Calculated properties

Within a learned potential, at 300 K with vibrations, on a structure that the potential relaxed and DFT didn't, LiZr2S4 (Fd-3m) is found to have a volume at room temperature from a machine-learned potential including vibrational effects of 20.92 Å³ per atom.
Ir₄Zn₃Ge (#229) was studied in a learned potential, at 300 K with vibrations, on a structure that the potential relaxed and DFT didn't, where its volume at room temperature from a machine-learned potential including vibrational effects equals 13.64 Å³ per atom.